Compound & Space group & Case & Method & Remark & Surface energy [J m-2] & measured \\
\hline
Ca$_{2}$WN$_{2}$ & C2/m, No. 12 & (010) facet, 7.8 Å film & RPBE & doubtful: it includes the strain energy of another functional's geometry & 0.79 & - \\
WMo2 & Fmmm & (010) surface, 8.9 Å film & DFT (PBEsol) & - & 3.28 & - \\
rock-salt HfC & Fm-3m & (001) surface, 4.6 Å film & rVV10 & doubtful: it includes the strain energy of another functional's geometry & 2.06 & HfC (phase not stated): mean surface energy = 1.825 J/m² (1773 K, multiphase equilibrium) \\
Pt$_{2}$GeSi & Pmn2$_{1}$, No. 31 & (100) facet, 9.1 Å film & DFT (PBEsol) & - & 1.54 & - \\
alpha-Bi2O3 & P21/c & (010) surface, 16.2 Å film & PBE+D4 & doubtful: it includes the strain energy of another functional's geometry & 0.59 & - \\
TiNbO$_{4}$ & Cmmm, No. 65 & (010) facet, 6.7 Å film & DFT (LDA) & - & 0.78 & - \\
θ-Al$_{2}$Cu & - & (100) facet, 9.0 Å film & DFT (r2SCAN) & - & 1.46 & - \\
epsilon-Au$_{3}$In & - & (100) facet, 4.7 Å film & PET-OMAD-S (machine-learned potential) & - & 0.78 & - \\